Crystal & Symmetry & Case & Functional & Result \\
\hline
D022 NbPd3 & I4/mmm & +1.8% shear strain between [110] and [001] & DFT (r2SCAN) & average distance from each atom to its closest neighbor 2.756 Å; shortest Pd–neighbor distance in the first coordination shell 2.755 Å; longest Pd–neighbour distance in the first coordination sphere 2.817 Å \\
Pt2Si3 & P63/mmc & - & rMS-RPBEl & formation energy -0.53 eV/atom \\
CdZnAl3InO8 & Cm & - & SevenNet-l3i5 (machine-learned potential) & aggregate shear-wave velocity V_S 2.629 km/s; θ_D from elastic constants 394.5 K \\
HgZn2CdSSe3 & Cm & -0.75% biaxial strain in the (001) plane & BEEF-vdW & ΔE vs. the undeformed cell 0.749 meV per atom; mean biaxial stress (tension positive) -0.499 GPa \\